Calculated properties

At the r2SCANh level, ZnGeO3 (Amm2) (+2.4% uniaxial strain along [010], other dimensions held) shows a calculated E_gap of 3.0 eV. At the DFT-PBEsol level, La4Ga2Si3Ge3 (C2) shows a lowest ω_opt(Γ) (< 0 if imaginary) of 38.67 1/cm. According to Buckingham (force field), TiO2-II (Pbcn) (+2.4% uniaxial strain along [010], other dimensions held) has a strain energy of 6.122 meV/atom and a stress along the uniaxial loading direction (positive for tension) of 7.978 GPa. At the EAM (force field) level, PtAgCu2 (P4mm) (remark: doubtful: it relaxed to a cell whose proportions differ from the given one's by over 8%) shows a K0 of 133 GPa. According to DFT (LDA), MnCo2AuN (P4/mmm) (on the lattice of MnCo2CuN) has a density of states within about 0.2 eV of the Fermi energy of 1.026 states/eV per atom, a spin polarization P close to the Fermi level of -21.44 % and a maximum atom-resolved spin moment of 1.618 Bohr magnetons. At the PET-MAD-S 1.6 (machine-learned potential) level, Cs2K2GaI5 (C2) shows a highest Gamma-point phonon wavenumber of the calculated cell of 103.2 1/cm and a mixing energy relative to K4GaI5 and Cs4GaI5 in the I4 structure of 14.96 meV/atom. According to MACE-MPA-0 (machine-learned potential), SrBePH (P3m1) has a c44 of 49.15 GPa, a polycrystalline Poisson's ratio ν (Hill average) of 0.206, a longitudinal sound speed in the polycrystalline material of 6.078 km s⁻¹, a transverse acoustic velocity vT in polycrystalline form of 3.700 km s⁻¹ and a Debye temperature from elastic constants of 489.0 K. According to EAM (force field), Ag2AuCu (P4/mmm) has a c44 of 58.72 GPa, a polycrystalline Poisson's ratio ν (Hill average) of 0.369, a longitudinal sound speed in the polycrystalline material of 3.827 km s⁻¹, a transverse acoustic velocity vT in polycrystalline form of 1.742 km s⁻¹ and a Debye temperature from elastic constants of 232.9 K.